Calculated properties

Formula  Space group  System  Method  Remark  Result
hydroxylated α-cristobalite SiO2(101) with 4.9 single silanols per nm²  -  reaction O-HfCl3* + Me2NNH2 → O-HfCl2(NHNMe2)* + HCl (co-reactant's ligand exchange; following O-H* + HfCl4 → O-HfCl3* + HCl; the grafted Hf is bonded to one O and one OH of the surface), 1.63 nm² surface cell  rev-vdW-DF2//r2SCAN+rVV10  r2SCAN+rVV10 missed its lab check on barriers; a barrierless path may exist; a lower path may exist; the saddle may be that of another motion  activation barrier from the adsorbed state 0.95 eV; transition state energy with respect to the isolated reactants -0.11 eV; reverse barrier from an intermediate 0.45 eV; overall barrier height, largest energy difference between any state and a later, higher one, counting desorption 1.27 eV
dangling bond of Si3≡Si• type near the Si(001)/HfO2 interface  -  0.6 Å into the Si from interface 1, the upper (001) face of Si against HfO2, total charge 0, reaction: among the atoms of Si• + HF, a step that breaks Si-Si, Hf-F and O-H and forms Si-F, Si-H and O-Hf  HISS  one path at one site in one model; an end point may not be fully relaxed; not checked against measurements  energy of the reaction-path starting point relative to the neutral dangling bond and HF at infinite separation -0.83 eV; total-energy change from separated reactants to separated products 0.51 eV
a-InGaZnO4 (low density, 4.75 g/cc)  -  H atom (neighbours In at 2.30 Å (which has 5 O); nearest O at 2.24 and 2.29 Å) with the most spin in its sphere at interstitial H (charge 0; as H on metal; nearest metals In at 2.3 Å, In at 2.5 Å, In at 2.6 Å, Ga at 2.7 Å and In at 2.8 Å)  DFT-r2SCAN  a learned potential made the glass; the structure isn't a minimum in HSE06; this form is never the stable one in HSE06  integrated s spin density within the atom's PAW sphere 0.302 electrons
β-Si3N4(0001) slab carrying 6.0 OH and 6.0 NH surface groups per nm²  -  reaction O-H* + Ru(EtCp)2 → O-Ru(EtCp)* + EtCpH (Ru(EtCp)2 = bis(ethylcyclopentadienyl)ruthenium) at a full inhibitor layer of bis(dimethylamino)dimethylsilane (bound by SiMe2(NMe2)2 + H* → SiC4H12N* + C2H7N; 2.0 per nm²), less one molecule per cell,, supercell area 1.50 nm², p_gas = 10 Pa  transition-state theory on optB88-vdW//r2SCAN+rVV10  not checked against measurements; the slab has a lower form; with estimated vibrations  Ea,des of the gaseous product at 250 °C (Arrhenius) 1.46 eV; base-10 logarithm of the product desorption rate constant in s⁻¹ at 250 °C 5.6
the reaction AlH2(N(CH3)3)* → AlH2* + N(CH3)3* on Al-terminated RuAl(100)  -  -  harmonic transition-state theory on r2SCAN+rVV10//rev-vdW-DF2  the same calculation in rev-vdW-DF2 missed its lab check on barriers; the barrier may be too low, as DFT didn't follow the whole path  log10 of the forward rate constant in s⁻¹ at 200 °C 4.1; log10 of the forward rate constant in s⁻¹ at 300 °C 5.7; log10 of the forward rate constant in s⁻¹ at 400 °C 6.8; log₁₀(k_−1/s⁻¹), reverse step, per site with θ = 1 for each reacting adsorbate, T = 300 °C 5.7
LaAu2Si2  #139  r2SCAN lattice parameters and atomic positions  DFT-PBEsol  -  a-axis ρ₀λ figure of merit in the constant-mean-free-path approximation 17.8 ×10⁻¹⁶ Ω m²; product of bulk resistivity and electron mean free path for current along c, with constant mean free path 15.6 ×10⁻¹⁶ Ω m²; ρλ product (constant mean free path, from the direction-averaged conductivity) 17.0 ×10⁻¹⁶ Ω m²
silicon (space group Fd-3m) substitutionally doped with gallium to 7.7×10²⁰ atoms/cm³ (1.56 atomic percent)  -  periodic dopants in charge state q = 0, undoped lattice parameters from r2SCAN, w/o SOC  TASK on r2SCAN geometries  not checked against measurements  depth of the Fermi level below the VBM (pristine host, same hole density, compensating jellium) 0.290 eV
monoclinic HfO2  -  La on the Hf site, direction-averaged, defect charge -1, carrier-phonon scattering not included  PBEsol (partly with r2SCAN force constants) + T-matrix and Boltzmann transport  the same calculation in r2SCAN missed its lab check on dopants that give free carriers; the defect's scattering is probably a little low; the host's anharmonic force constants fit less well than usual  kL (300 K, defect conc. 1e17 cm⁻³) 13.1 W/mK; lattice thermal conductivity (LTC) with 1 × 10^18 defects/cm^3 at T = 300 K 13.1 W/mK; lattice thermal conductivity (LTC) with 1 × 10^19 defects/cm^3 at T = 300 K 12.9 W/mK; kph (300 K, defect conc. 1e20 cm⁻³) 11.1 W/mK; phonon thermal conductivity at 300 K and a defect density of 1 × 10²¹ cm⁻³ 6.26 W/mK